DFT results

formula; space group; case; functional; remark; electron affinity (EA) [eV]
GaCdSbTe(11-20) slab; R3m, #160; 4.4 Å film; TASK; -; 3.07
ZrSeHI; R3m; sheet, 2 layers; rev-vdW-DF2; doubtful; 2.89
SnPdSe4; C2/m, #12; two-dimensional crystal, 2 layers; r²SCAN; -; 5.11
BaGd2PdO5; P4/mbm; (101) surface, 6.5 Å film; r²SCAN; -; 3.00